Compound	System	Functional	Remark	Direction-averaged clamped-strain static permittivity	Lowest principal static κ at fixed strain	Intermediate principal clamped static permittivity ε^S	Largest principal static dielectric constant at fixed strain
tetragonal (P42/nmc) ZrO2 with S on 3.12% of the anion sites	stress-free, Zr32O62S2 cell	PBEsol	the same calculation in r2SCAN+rVV10 missed its lab check; the tetragonal cell is distorted, and is tetragonal only on average; functionals disagree widely	59.6	21.0	53.8	104.0